Simulation summary

Calculations on the gas-phase dissociative electron attachment e⁻ + InMe2Ph → InMePh⁻ + CH3 with PBE0-D3(BJ)//ωB97X-D3(BJ) (remark: not checked against measurements) yield a thermochemical threshold at 0 K of 1.19 eV.

Calculations on an AB-type thermal ALD process (A = RhCl3, B = SiH3N(CH3)2) for RhSi on Si-terminated RhSi(011) in the MnP structure (lattice constants b < a < c) (doses: 10 Pa for 2 s then 100 Pa for 10 s, with 5 s purges) with a mean-field microkinetic model on rev-vdW-DF2 (worse than guessing on published processes) (remark: this model missed its lab check; growth from the precursor alone may be false; some by-products' volatility is assumed; saturation is unsure, as dense layers rebuild the surface; rests on which adsorbates are assumed to crowd each other; the film may be impure; by-products leave only because the model's crowding weakens their binding; a dose's limit may be the assumed depth at some temperatures; near this end, growth may be false, as a reactant would probably just condense) yield an ALD window start temperature (temperature scan 50 to 400 °C) of 50 °C and a maximum deposition temperature within the ALD window, scanned from 50 to 400 °C of 75 °C.

With r2SCAN+rVV10, we obtain for 2,2,6,6-tetramethyl-3,5-heptanedione (enol) adsorbed on amorphous SiO2 with 2.1 OSiMe3 and 2.1 OH per nm² (coverage 0.69 per nm², intact) (remark: distant slab atoms move, so it may depend on the cell's size; one small patch, and a learned potential made the glass; the surface is metastable, as it has a lower form; at best metastable, as a reacted form is lower in r2SCAN+rVV10) a length of the shortest O-H···O H-bond, measured from the surface H atom to the acceptor of 1.70 Å.

With PW6B95-D3(BJ)//ωB97X-D3(BJ), we obtain for the gas-phase reaction Si(OCH3)3(CH2CH2CH3) + cyclo[OSiH2OSiH2OSiH2] → Si(OCH3)2(CH2CH2CH3)(OSiH2OSiH2OSiH2OCH3) (second reactant: a molecular model of a siloxane ring of three Si; surface modeled: silica) (remark: not checked against measurements) a ΔHr(T = 298 K) of -56.4 kJ/mol.

With r2SCAN+rVV10, we obtain for the reaction Ga(CH3)2* + H* → GaCH3* + CH4(g) (elimination from an adsorbed fragment; the group's CH3 leaves with the other site's H) at two bonded surface atoms (Ga-H and N-Ga(CH3)2) on otherwise clean GaN(10-10) surface (1.32 nm² cell) a Bader atomic charge Q(H) of the reacting atom in the transition-state structure of -0.08 e and a Bader atomic charge Q(C) of the reacting atom in the transition-state structure of -0.35 e.

With r2SCAN+rVV10, we obtain for Ta on Mo's site beside O on S's site in free-standing monolayer 2H-MoS2 (remark: not checked against measurements) a formation energy when neutral (from bcc Ta, O2 gas, bcc Mo and α-S) of -2.06 eV.

Calculations on CaHgPb in P6_3/mmc (r2SCAN structure) with HSE06 yield a mean Fermi velocity vF of 8.89 ×10⁵ m/s.

Calculations on the dissociation of adsorbed CH3NC(CH2)NCH3 into adsorbed CH3NC(CH2)NCH2 and H on Ru(10-11) with rev-vdW-DF2 yield a C-H bond length in the transition state (breaking bond) of 1.52 Å, a rigid-slab imaginary frequency at the first-order saddle point, given as a positive number of 892 cm⁻¹, a net charge on the adsorbate at the saddle point (Bader partitioning) of -0.82 e and an E_ZPE(TS) − E_ZPE(IS) of -0.15 eV.

Calculations on the reaction MoCl5 → MoCl4* + Cl* at a full inhibitor layer of trimethoxy(propyl)silane (bound by Si(nPr)(OMe)3 + H* → SiC5H13O2* + CH4O; 2.3 per nm²) on hydroxylated m-ZrO2(-111) with 4.5 bridging OH/nm² (1.33 nm² cell, gas at 10 Pa) with transition-state theory on r2SCAN+rVV10 (remark: not checked against measurements; a higher saddle may lie on the way; a surface atom is drawn up, over an unknown barrier; from a constrained structure, not a true saddle; other bonds change too; with estimated vibrations) yield a log10 of the rate constant of the reverse reaction in s⁻¹ at 400 °C of -4.7.

With ωB97M(2)//PBE0-D3(BJ), we obtain for the gas-phase reaction CoCl2(tmeda) → CoCl(tmeda) + Cl (tmeda: tetramethylethylenediamine) an enthalpy of bond dissociation at 298 K of 391.6 kJ/mol.

With RPBE//r2SCAN+rVV10, we obtain for the reaction HI(g) → I(surface) + 1/2 H2(g) on initially bare Cu(100), after adsorbing 1.0 I per nm² (1.01 nm² cell) (remark: r2SCAN+rVV10 missed its lab check) an integral reaction energy at this coverage, averaged from zero coverage of -1.34 eV.

With r2SCAN, we obtain for wurtzite GaN alloyed with Sr and Hf at 25% and 25% of the cation sites, respectively (stress-free, one quasi-random Ga24Sr12Hf12N48 cell) (remark: not checked against measurements) a piezoelectrically stiffened longitudinal sound velocity along the c axis of 5.16 km s⁻¹.

Calculations on Rh self-diffusion along the coincidence interface of Rh(111) with Ti-terminated TiN(111) (matched at 16:13 surface cells, rotated by 13.9°, TiN strained by -0.4% and -0.4%) with RPBE (remark: the same calculation in r2SCAN missed its lab check; an idealized interface) yield a formation energy of a Rh vacancy, E_f^vac of 1.31 eV and an E_f(Rh_i) of 4.26 eV.

Calculations on Si-site P adjacent to antisite C on the Si sublattice in 4H-SiC in P6_3mc (4H polytype, charge +1, C1 symmetry, local vibrational mode: the 2nd highest of 7, mostly of atoms other than the defect's C and P, in a phonon gap) with r2SCAN (remark: its lab check passed, but had no case like this) yield a harmonic wavenumber of 714 cm⁻¹ and a harmonic frequency with ¹³C substituted for ¹²C at the defect C atom of 713 cm⁻¹.

With RPBE//r2SCAN+rVV10, we obtain for the etch step (*Si)SiBr3 + *Si-Br → *Si-*Si + SiBr4(g), where the two that stay were already bonded before the step (SiBr4 leaving, with a neighbour's Br; once the site has reacted with 2 HBr) on Si(100)-(2×1):Br with one Br on each dimer atom (1.18 nm² cell) (remark: r2SCAN+rVV10 missed its lab check on desorption; includes the strain of a crowded layer) a ΔE_rxn (to separated products) of -1.89 eV and a ΔE_des of the gaseous product of -0.44 eV.

With transition-state theory on PBE0-D3(BJ), we obtain for the gas-phase reaction Ru(Me-amd)2(CO)2 + NH3 → Ru(NH2)(Me-amd)(CO)2 + HMe-amd (Me-amd: N,N'-dimethylacetamidinato) (remark: not checked against measurements; the saddle lies below the separated products; the reactants first form a complex; the barrier from the reactants' complex may be much higher) a log10(k′/s⁻¹), with k′ the pseudo-first-order rate constant at 100 Pa co-reactant and 200 °C of -3.3, a log10(k′/s⁻¹), with k′ the pseudo-first-order rate constant at 100 Pa co-reactant and 300 °C of -1.1 and a log10(k′/s⁻¹), with k′ the pseudo-first-order rate constant at 100 Pa co-reactant and 400 °C of 0.5.